Calculated properties

## Pd2SBr2 in I41/amd
r²SCAN+rVV10 results
formation energy per atom: -0.37 eV per atom

## MnTi4N5 in I4/mmm
r2SCAN results
formation energy per atom: -1.66 eV per atom

## Y3Ni2Si4 in C2/m
r2SCAN results
formation energy per atom: -0.83 eV per atom

## SrPaMo₂O₈ in I4̄, #82
r²SCAN+U results
formation energy per atom: -2.75 eV per atom

## AuSb₄Te₇ in P3̄m1, #164
r²SCAN+rVV10 results
formation energy per atom: -0.10 eV per atom

## UNi₄Al in F4̄3m, #216
r2SCAN results
formation energy per atom: -0.34 eV per atom

## Mo₁₂P₇ in P6̄, #174
r2SCAN results
formation energy per atom: -0.44 eV per atom

## BaMg₆Au₄ in P6̄m2, #187
r2SCAN results
formation energy per atom: -0.57 eV per atom